DFT results

[HSE06 hybrid DFT] quartz (O2Si) in P3221, phosphorus–magnesium complex (P_{Si}–Mg_{Si}), charge 0, spin 1/2, about C1 symmetry, nucleus: P with 4 O at 1.48 to 1.55 Å, part of the defect, 4.16 Å from the atom with the most spin (remark: HSE06, which gave the structure, may spread the hole too far; the isotropic part lacks core polarization): isotropic ³¹P hyperfine coupling constant = -0.16 MHz, b(³¹P) (A∥ = a + 2b) = 0.38 MHz
[PBEsol on HSE06 geometries] β-Si3N4 in P63/m, C on Si's site next to P on Si's site, charge 0, spin 1/2, about C1 symmetry, nucleus: P with 4 N at 1.54 to 1.69 Å, part of the defect, 3.36 Å from the atom with the most spin (remark: the isotropic part lacks core polarization; in a test radical the isotropic part was over 25% off the all-electron value): isotropic ³¹P hyperfine coupling constant = 9.76 MHz, b(³¹P) (A∥ = a + 2b) = -1.03 MHz
[PBEsol on HSE06 geometries] GaP, phosphorus interstitial (P_{i}), charge 0, spin 1/2, about Cs symmetry, nucleus: P with 1 P at 2.10 Å and 1 Ga at 2.24 Å, part of the defect and with the most spin (remark: the isotropic part lacks core polarization; in a test radical the isotropic part was over 25% off the all-electron value): isotropic ³¹P hyperfine coupling constant = 73.6 MHz, b(³¹P) (A∥ = a + 2b) = 167 MHz
[r2SCAN on HSE06 geometries] InP, indium interstitial (In_{i}), charge +2, spin 1/2, about Td symmetry, nucleus: P with 4 In at 2.54 to 2.57 Å, 6.46 Å from the atom with the most spin, mean of 12 alike (remark: the isotropic part lacks core polarization): isotropic ³¹P hyperfine coupling constant = 18.4 MHz, b(³¹P) (A∥ = a + 2b) = 3.88 MHz